| Crystal | Case | Theory | Remark | Ground-state q_Bader(O) [e] | net Bader charge of the core-ionized oxygen atom, core-hole charge included [e] |
|---|---|---|---|---|---|
| amorphous SiO2 with 4.1 OH per nm² | surface O atom (bonded to Si, and to Ta of the adsorbate; 0.4 Å below the adsorbate-free surface's top heavy atom) beside reacted Ta(NMe2)5 (turned into C10H31N5Ta (with H from the slab, on O)), coverage 0.69 per nm² | r2SCAN on r2SCAN+rVV10 geometries | one small patch, and a learned potential made the glass; the surface is metastable, as it has a lower form; other products may be lower | -1.48 | -0.85 |